1. In₂AuSrGe (space group I4mm), +1% uniaxial strain parallel to [110]: r2SCAN ⟨ε⊥⟩ -0.258 %